Computed values

Q: What does RPBE//rev-vdW-DF2 give for the ruthenium (10-15) surface with adsorbed CH (1.35 nm² of surface per periodic cell)?
A: The ΔE<sub>f</sub> per adsorbate at 13.3 nm^-2 vs. CH<sub>4</sub>(g) and H<sub>2</sub>(g), mean is 1.38 eV and the ΔE<sub>f</sub> per adsorbate at 14.8 nm^-2 vs. CH<sub>4</sub>(g) and H<sub>2</sub>(g), mean is 1.55 eV.

Task: estimate the rev-vdW-DF2 result for C adatom layer on the (211) face of iridium (1.09 nm² of surface per periodic cell) (remark: the surface itself rearranges; at best metastable in rev-vdW-DF2; lies above a mixture of thinner and denser layers in rev-vdW-DF2; may be far too high, as forms that rebuild the surface were set aside).
Answer: ΔE<sub>f</sub> per adsorbate at 12.8 nm^-2 vs. CH<sub>4</sub>(g) and H<sub>2</sub>(g), mean 2.04 eV